DFT results

[PBEsol] Pb2FeTaO6 (lead iron tantalate) (No. 123): formation energy per atom = -1.79 eV/atom
[r2SCAN] Cs2AgSbBr6 (Fm-3m), on the lattice of Cs2AgSbI6: hole effective mass (harmonic mean over directions) = 0.607 m_0